Calculated properties

| crystal | space group | functional | result |
|---|---|---|---|
| Ca₂AsCl | P3m1, #156 | GGA-PBEsol | density 2.717 g/cm³; mean distance to the nearest neighbour 2.810 Å; lattice constant a 4.313 Å; lattice constant c 7.229 Å; mean distance from the As site to its 6 nearest neighbours 2.882 Å |
| CuGaO₂ | P3m1, #156 | PBE+D3 | formation energy -1.1 eV/atom |